Within r2SCAN, the (01-16) surface of SrZr2CN2 [P-3m1] is found to have a surface energy of 1.06 J/m².
Within r2SCAN+rVV10, the (110) surface of CsKAl6O4N4 [I-42d] is found to have a surface energy of 1.88 J/m².